Relaxed structures from a DFT study of Ni on Ga's site at the P core of the perfect 60° dislocation in GaP (F-43m)

They can include metastable forms and reference structures, such as a clean host or a free molecule. Learned potentials proposed many of the starting structures, and made any amorphous part.

The defect in the dipole's cell (Ga287NiP288, charge -1), relaxed in r2SCAN:
576
Lattice="18.2202 -18.9769 -0.8794 21.7806 18.9769 0.4988 0 0 15.4207" pbc="T T T"
P 23.841 -0.411 -0.219
P 22.11 -3.561 0.008
Ga 17.595 -2.763 -0.009
Ga 24.326 -2.754 0.011
P 20.061 -6.72 0.149
Ga 22.278 -5.93 0.13
P 15.444 -3.602 0.072
P 19.887 -16.214 0.173
Ga 15.519 -15.416 0.237
Ga 22.187 -15.434 0.154
P 22.315 -13.051 0.207
Ga 24.589 -12.289 0.219
Ga 17.876 -12.25 0.239
P 17.907 -9.886 0.245
P 24.624 -9.881 0.213
Ga 20.124 -9.089 0.203
P 26.875 -6.639 0.196
Ga 15.623 -5.949 0.206
P 29.163 -3.285 0.179
P 15.658 -13.056 0.297
Ga 26.874 -9.065 0.257
Ga 29.129 -5.75 0.257
P 10.667 -0.683 0.291
Ga 13.523 -9.116 0.357
P 13.458 -6.788 0.359
Ga 11.18 -2.935 0.419
P 11.327 -9.899 0.476
Ga 31.626 -2.629 0.468
Ga 9.102 -6.132 0.588
P 38.94 -0.42 0.613
P 6.881 -6.79 0.688
P 9.091 -3.85 0.707
P 32.259 -0.309 0.698
Ga 34.577 0.426 0.657
Ga 4.991 -2.744 0.834
P 35.074 2.76 0.797
Ga 33.124 6.767 0.918
P 5.559 -0.434 1.017
Ga 7.912 0.313 1.023
Ga 1.249 0.412 0.96
Ga 30.91 3.809 0.959
P 30.898 6.103 1.017
P 8.506 2.651 1.103
P 28.752 2.999 1.115
Ga 28.666 9.877 1.119
Ga 10.905 3.321 1.236
P 10.881 5.786 1.215
Ga 26.496 6.804 1.194
P 13.132 9.095 1.236
P 26.46 9.126 1.212
P 24.333 5.949 1.307
Ga 13.119 6.666 1.286
P 19.872 9.082 1.33
Ga 15.386 9.883 1.304
Ga 22.089 9.888 1.305
P 22.147 12.248 1.332
P 15.453 12.277 1.309
Ga 17.726 13.041 1.348
Ga 24.364 13.07 1.291
P 15.615 2.733 1.417
Ga 17.826 3.548 1.445
Ga 24.456 3.6 1.367
P 17.69 5.92 1.363
Ga 19.906 6.716 1.358
P 17.93 15.409 1.405
P 24.539 15.422 1.367
Ga 20.224 16.219 1.405
P 13.871 -0.507 1.528
P 22.307 2.754 1.456
Ga 16.011 0.377 1.612
P 20.512 -0.419 1.684
P 27.155 -0.334 1.712
Ga 22.681 0.407 1.668
P 18.742 -3.569 1.941
Ga 20.929 -2.767 1.906
P 25.564 -3.505 1.984
Ga 14.34 -2.808 1.994
Ga 27.822 -2.651 2.036
Ga 29.074 0.867 1.968
P 16.56 -16.23 2.15
Ga 18.812 -15.411 2.109
Ga 21.207 -12.253 2.135
P 21.244 -9.876 2.133
Ga 23.484 -9.089 2.13
P 16.737 -6.739 2.135
P 23.441 -6.703 2.073
Ga 18.927 -5.93 2.069
Ga 25.678 -5.89 2.099
P 18.963 -13.043 2.159
Ga 14.606 -12.24 2.24
P 27.996 -9.907 2.203
Ga 16.809 -9.092 2.179
P 30.264 -6.606 2.214
P 14.614 -9.9 2.27
Ga 12.37 -6.038 2.313
P 12.258 -3.723 2.312
Ga 10.228 -9.164 2.428
Ga 32.555 -5.88 2.351
P 32.719 -3.492 2.401
P 10.201 -6.863 2.485
Ga 35.072 -2.748 2.457
Ga 37.894 0.403 2.548
Ga 5.845 -5.967 2.638
P 35.596 -0.415 2.57
P 5.935 -3.632 2.737
Ga 8.149 -2.967 2.666
Ga 31.373 0.691 2.669
Ga 34.112 3.641 2.745
P 34.182 5.968 2.824
P 2.225 -0.4 2.915
Ga 4.522 0.409 2.928
P 31.907 2.963 2.856
P 8.789 -0.704 2.979
P 5.029 2.751 2.984
Ga 7.38 3.482 3.017
P 7.47 5.882 3.049
Ga 29.805 6.832 2.968
P 29.773 9.138 3.023
Ga 27.649 3.757 3.063
P 27.608 6.067 3.104
Ga 9.752 6.632 3.121
Ga 12.005 9.932 3.143
P 12.169 2.615 3.205
P 14.299 5.892 3.236
Ga 23.225 6.739 3.239
P 16.516 9.084 3.241
P 23.183 9.092 3.225
Ga 25.378 9.911 3.155
P 25.413 12.25 3.202
Ga 12.614 0.244 3.336
P 25.567 2.805 3.3
Ga 14.399 3.498 3.306
P 21.034 5.925 3.29
Ga 16.535 6.7 3.277
Ga 18.756 9.871 3.258
P 18.824 12.242 3.274
Ga 21.066 13.046 3.268
P 21.264 15.407 3.33
Ga 23.515 16.241 3.306
P 18.994 2.753 3.396
Ga 21.179 3.563 3.369
P 17.19 -0.422 3.586
P 23.836 -0.41 3.639
Ga 19.36 0.398 3.579
Ga 25.97 0.48 3.593
P 15.463 -3.604 3.94
P 22.106 -3.56 3.866
Ga 17.61 -2.764 3.854
Ga 24.323 -2.753 3.868
P 19.868 -16.209 4.037
Ga 22.16 -15.413 4.034
P 20.058 -6.72 4.007
P 26.876 -6.641 4.05
Ga 22.276 -5.931 3.987
P 29.164 -3.286 4.034
Ga 15.524 -15.418 4.095
P 22.306 -13.037 4.069
Ga 17.878 -12.251 4.098
Ga 24.578 -12.272 4.089
P 17.905 -9.886 4.104
P 24.621 -9.873 4.071
Ga 20.123 -9.091 4.061
Ga 26.875 -9.068 4.112
Ga 15.631 -5.95 4.066
Ga 29.13 -5.751 4.112
P 10.665 -0.666 4.136
P 15.659 -13.056 4.156
Ga 13.528 -9.123 4.216
P 13.469 -6.797 4.223
P 11.333 -9.906 4.331
Ga 11.182 -2.933 4.254
Ga 31.629 -2.63 4.323
Ga 9.104 -6.137 4.435
P 6.882 -6.792 4.54
P 38.903 -0.419 4.478
Ga 34.587 0.425 4.514
P 9.093 -3.851 4.553
P 32.266 -0.31 4.553
Ga 4.983 -2.75 4.683
P 35.077 2.76 4.654
Ga 1.185 0.423 4.845
Ga 30.91 3.808 4.813
Ga 33.126 6.762 4.773
P 5.521 -0.432 4.868
Ga 7.869 0.296 4.865
P 30.899 6.102 4.871
P 8.491 2.633 4.958
P 28.752 2.999 4.969
Ga 26.496 6.803 5.049
Ga 28.667 9.874 4.972
Ga 10.904 3.318 5.091
P 10.878 5.78 5.071
Ga 13.12 6.662 5.141
P 13.129 9.091 5.091
P 26.46 9.125 5.067
Ga 24.362 13.065 5.145
Ga 24.456 3.6 5.223
P 17.689 5.918 5.218
P 24.333 5.948 5.162
Ga 19.905 6.715 5.213
P 19.871 9.081 5.185
Ga 15.384 9.88 5.16
Ga 22.087 9.887 5.159
P 22.144 12.247 5.186
P 15.449 12.274 5.164
Ga 17.721 13.038 5.204
P 24.533 15.42 5.22
P 15.614 2.732 5.275
P 22.306 2.753 5.312
Ga 17.826 3.547 5.3
P 17.919 15.407 5.262
Ga 20.208 16.216 5.266
P 13.86 -0.507 5.379
Ga 16.003 0.374 5.465
Ga 22.678 0.406 5.53
P 20.506 -0.418 5.553
P 27.156 -0.334 5.565
P 18.741 -3.567 5.809
P 25.565 -3.506 5.837
Ga 14.336 -2.804 5.848
Ga 20.929 -2.766 5.768
Ga 29.076 0.866 5.817
P 23.442 -6.703 5.929
Ga 18.926 -5.929 5.93
Ga 27.822 -2.651 5.89
P 16.559 -16.23 6.012
Ga 18.811 -15.412 5.982
P 18.963 -13.044 6.02
Ga 21.207 -12.252 6.005
P 21.245 -9.876 5.992
Ga 16.807 -9.088 6.039
Ga 23.485 -9.088 5.992
P 16.734 -6.733 6.001
Ga 25.678 -5.891 5.954
Ga 14.605 -12.237 6.1
P 14.611 -9.895 6.136
P 27.995 -9.909 6.058
P 30.264 -6.608 6.07
Ga 12.368 -6.032 6.165
Ga 32.555 -5.881 6.208
P 12.251 -3.716 6.16
Ga 10.229 -9.17 6.278
P 10.203 -6.87 6.331
P 32.719 -3.493 6.259
Ga 35.072 -2.749 6.32
P 35.594 -0.415 6.435
Ga 37.892 0.402 6.427
Ga 5.84 -5.976 6.489
Ga 8.133 -2.982 6.513
Ga 31.374 0.691 6.521
P 5.923 -3.642 6.584
Ga 34.112 3.642 6.601
P 31.906 2.963 6.711
P 34.181 5.97 6.682
P 8.754 -0.717 6.806
P 2.204 -0.401 6.769
Ga 4.49 0.412 6.787
P 5.02 2.75 6.841
Ga 29.805 6.83 6.821
Ga 7.372 3.482 6.882
Ga 27.65 3.756 6.918
P 7.467 5.881 6.904
P 29.773 9.135 6.876
P 27.608 6.065 6.959
Ga 9.75 6.63 6.98
Ga 12.005 9.93 6.999
Ga 25.375 9.907 7.01
P 12.163 2.616 7.062
P 14.296 5.893 7.092
P 21.031 5.921 7.145
Ga 16.533 6.699 7.132
Ga 23.223 6.736 7.094
P 16.515 9.083 7.096
P 23.18 9.089 7.079
Ga 18.754 9.87 7.113
P 18.821 12.241 7.129
P 25.408 12.245 7.056
Ga 21.063 13.044 7.123
Ga 12.602 0.246 7.188
P 25.568 2.804 7.155
Ga 14.393 3.5 7.16
Ga 21.176 3.56 7.225
P 21.259 15.406 7.185
Ga 23.508 16.238 7.162
P 18.988 2.751 7.254
Ga 19.333 0.396 7.444
Ga 25.974 0.481 7.447
P 17.149 -0.419 7.459
P 23.842 -0.411 7.494
P 22.11 -3.561 7.722
Ga 17.592 -2.76 7.716
Ga 24.327 -2.754 7.723
Ga 22.278 -5.93 7.843
P 15.437 -3.586 7.812
P 19.881 -16.213 7.902
Ga 22.181 -15.43 7.917
P 22.314 -13.048 7.931
P 24.624 -9.88 7.928
Ga 20.124 -9.089 7.918
P 20.061 -6.72 7.863
P 26.876 -6.641 7.904
Ga 15.617 -5.937 7.929
P 29.164 -3.286 7.889
P 10.636 -0.658 7.944
Ga 15.52 -15.417 7.953
P 15.659 -13.057 8.012
Ga 24.588 -12.286 7.961
Ga 17.877 -12.25 7.955
P 17.907 -9.886 7.96
Ga 26.875 -9.068 7.968
Ga 29.13 -5.751 7.967
Ga 13.519 -9.106 8.078
P 13.45 -6.774 8.093
Ga 11.163 -2.921 8.098
P 11.326 -9.897 8.191
Ga 31.626 -2.629 8.179
Ga 9.104 -6.155 8.28
P 38.929 -0.42 8.347
P 6.878 -6.8 8.391
P 9.089 -3.875 8.387
P 32.261 -0.309 8.409
Ga 34.578 0.426 8.372
Ga 4.976 -2.758 8.534
P 35.074 2.76 8.51
Ga 33.124 6.769 8.63
P 5.498 -0.436 8.704
Ga 7.815 0.327 8.657
Ga 1.231 0.415 8.736
Ga 30.91 3.81 8.669
P 30.898 6.105 8.727
P 8.482 2.639 8.814
P 28.752 3.001 8.824
Ga 28.664 9.869 8.825
Ga 10.886 3.315 8.944
P 10.875 5.781 8.93
Ga 26.495 6.799 8.903
P 13.13 9.091 8.947
P 26.457 9.121 8.921
P 24.332 5.946 9.017
Ga 13.116 6.662 8.997
P 19.868 9.078 9.04
Ga 15.385 9.88 9.016
Ga 22.084 9.884 9.014
P 22.141 12.244 9.04
P 15.452 12.275 9.02
Ga 24.358 13.064 8.999
P 15.6 2.734 9.133
Ga 24.456 3.598 9.077
P 17.685 5.914 9.073
Ga 19.902 6.711 9.068
Ga 17.725 13.039 9.062
P 17.927 15.407 9.121
P 24.526 15.417 9.072
Ga 20.221 16.217 9.131
P 22.306 2.752 9.167
Ga 17.817 3.541 9.157
P 13.749 -0.482 9.301
Ga 15.935 0.372 9.341
P 20.511 -0.42 9.401
P 27.158 -0.334 9.42
Ga 22.68 0.406 9.38
Ga 20.93 -2.768 9.62
P 18.742 -3.569 9.658
P 25.567 -3.506 9.693
Ga 14.297 -2.781 9.722
Ga 27.824 -2.651 9.745
Ga 29.075 0.868 9.676
Ga 18.811 -15.411 9.836
P 21.247 -9.876 9.846
Ga 23.487 -9.089 9.845
P 16.735 -6.735 9.85
P 23.444 -6.704 9.784
Ga 18.927 -5.929 9.783
Ga 25.68 -5.891 9.809
P 16.558 -16.23 9.867
P 18.964 -13.043 9.874
Ga 21.21 -12.253 9.858
P 27.998 -9.903 9.912
Ga 16.808 -9.089 9.891
P 30.266 -6.604 9.924
Ga 14.603 -12.237 9.952
P 14.612 -9.897 9.984
Ga 12.339 -5.997 10.035
P 12.198 -3.666 10.045
Ga 10.223 -9.157 10.141
Ga 32.556 -5.878 10.063
P 32.719 -3.491 10.113
P 10.183 -6.853 10.201
Ga 35.072 -2.748 10.174
Ga 5.824 -5.996 10.34
Ga 8.095 -3.036 10.337
P 35.592 -0.414 10.288
Ga 37.889 0.402 10.279
P 5.892 -3.674 10.432
Ga 31.371 0.692 10.377
Ga 34.109 3.643 10.457
P 34.18 5.971 10.537
P 8.568 -0.762 10.56
P 2.292 -0.407 10.649
P 31.905 2.964 10.566
Ga 4.647 0.377 10.729
P 5.067 2.736 10.711
Ga 29.804 6.834 10.678
P 29.769 9.14 10.735
Ga 7.441 3.428 10.822
Ga 27.649 3.757 10.773
P 7.483 5.858 10.767
P 27.608 6.067 10.815
Ga 9.748 6.638 10.842
P 12.129 2.665 10.946
P 14.294 5.896 10.95
Ga 23.22 6.733 10.949
P 23.175 9.084 10.934
Ga 12.006 9.935 10.855
Ga 25.369 9.898 10.864
P 25.397 12.232 10.909
P 25.568 2.804 11.01
Ga 14.382 3.503 11.02
P 21.029 5.919 11
Ga 16.532 6.699 10.988
P 16.516 9.084 10.952
Ga 18.757 9.871 10.969
P 18.828 12.242 10.986
Ga 21.071 13.046 10.982
P 21.28 15.407 11.046
Ga 23.537 16.244 11.033
Ga 12.474 0.315 11.146
P 18.987 2.75 11.107
Ga 21.175 3.559 11.08
P 17.164 -0.424 11.29
P 23.841 -0.412 11.347
Ga 19.342 0.396 11.286
Ga 25.974 0.481 11.301
P 15.442 -3.596 11.648
P 22.111 -3.562 11.575
Ga 17.594 -2.764 11.563
Ga 24.327 -2.754 11.577
P 19.883 -16.215 11.75
Ga 22.185 -15.43 11.749
P 20.062 -6.721 11.716
Ga 22.279 -5.931 11.696
P 29.164 -3.285 11.744
P 10.345 -0.662 11.739
Ga 15.519 -15.417 11.806
P 22.318 -13.047 11.781
Ga 24.595 -12.283 11.801
Ga 17.876 -12.25 11.808
P 17.907 -9.886 11.812
P 24.625 -9.878 11.782
Ga 20.125 -9.089 11.771
Ga 26.876 -9.066 11.822
P 26.877 -6.639 11.76
Ga 15.619 -5.945 11.776
Ga 29.13 -5.75 11.822
P 15.658 -13.056 11.865
Ga 13.52 -9.112 11.923
P 13.454 -6.783 11.929
P 11.326 -9.898 12.044
Ga 11.067 -2.916 11.998
Ga 31.626 -2.629 12.034
Ga 9.079 -6.134 12.155
P 38.928 -0.419 12.193
Ga 34.576 0.427 12.226
P 6.862 -6.799 12.252
P 9.006 -3.852 12.279
P 32.259 -0.309 12.264
Ga 5.052 -2.686 12.395
P 35.073 2.761 12.365
P 5.895 -0.451 12.543
Ni 8.312 0.047 12.542
Ga 30.909 3.81 12.524
Ga 33.123 6.768 12.484
Ga 1.228 0.41 12.565
P 30.897 6.105 12.582
P 8.553 2.44 12.665
P 28.751 3.001 12.68
Ga 28.659 9.871 12.685
Ga 10.803 3.354 12.813
P 10.885 5.808 12.789
Ga 26.494 6.8 12.76
P 13.135 9.101 12.802
P 26.454 9.121 12.777
Ga 24.456 3.598 12.932
P 17.687 5.917 12.928
P 24.331 5.946 12.872
Ga 13.118 6.674 12.856
Ga 19.904 6.714 12.923
P 19.873 9.082 12.896
Ga 15.388 9.887 12.871
Ga 22.09 9.89 12.87
P 15.454 12.279 12.875
P 22.157 12.251 12.898
Ga 17.727 13.041 12.916
Ga 24.378 13.079 12.857
P 24.587 15.431 12.931
P 15.604 2.735 12.985
P 22.306 2.752 13.021
Ga 17.82 3.544 13.011
P 17.929 15.409 12.974
Ga 20.222 16.218 12.98
P 13.801 -0.498 13.093
P 20.511 -0.42 13.25
Ga 15.966 0.374 13.16
Ga 22.681 0.406 13.234
P 27.156 -0.334 13.275
P 18.742 -3.57 13.508
P 25.567 -3.506 13.548
Ga 20.93 -2.767 13.472
Ga 29.074 0.868 13.529
P 23.444 -6.704 13.639
Ga 18.927 -5.93 13.635
Ga 14.302 -2.803 13.55
Ga 27.823 -2.651 13.601
P 16.558 -16.23 13.718
Ga 18.812 -15.41 13.68
P 18.964 -13.043 13.726
Ga 21.209 -12.252 13.704
P 21.247 -9.876 13.699
Ga 16.808 -9.091 13.744
Ga 23.487 -9.089 13.698
P 16.736 -6.738 13.7
Ga 25.68 -5.891 13.664
Ga 14.603 -12.237 13.805
P 14.612 -9.897 13.835
P 27.997 -9.898 13.771
P 30.266 -6.603 13.78
Ga 12.351 -6.023 13.87
Ga 32.557 -5.878 13.917
P 12.213 -3.703 13.864
Ga 10.223 -9.159 13.993
P 10.187 -6.857 14.049
P 32.719 -3.49 13.968
Ga 35.073 -2.748 14.026
P 35.592 -0.414 14.14
Ga 37.89 0.403 14.126
Ga 5.846 -5.957 14.208
Ga 31.37 0.692 14.233
P 5.938 -3.625 14.309
Ga 8.138 -2.902 14.266
Ga 34.109 3.643 14.311
Ga 4.694 0.369 14.41
P 31.905 2.964 14.421
P 34.179 5.971 14.39
P 8.802 -0.653 14.548
P 2.317 -0.41 14.453
P 5.077 2.733 14.535
Ga 7.45 3.429 14.507
Ga 29.804 6.833 14.534
Ga 27.65 3.757 14.63
P 7.486 5.857 14.607
P 29.769 9.138 14.59
P 27.608 6.067 14.671
Ga 9.748 6.645 14.688
Ga 12.007 9.937 14.709
Ga 25.377 9.913 14.722
P 12.155 2.627 14.761
P 14.299 5.895 14.803
Ga 16.534 6.701 14.843
Ga 23.224 6.739 14.804
P 16.518 9.086 14.806
P 23.183 9.092 14.79
Ga 18.758 9.873 14.823
P 18.829 12.244 14.839
P 25.416 12.252 14.771
Ga 21.073 13.048 14.832
Ga 12.605 0.259 14.947
P 25.568 2.805 14.866
Ga 14.382 3.499 14.873
Ga 21.177 3.562 14.934
P 21.033 5.923 14.855
P 21.283 15.408 14.892
Ga 23.543 16.246 14.86
P 18.99 2.752 14.961
P 17.168 -0.422 15.136
Ga 19.345 0.396 15.136
Ga 25.973 0.481 15.157
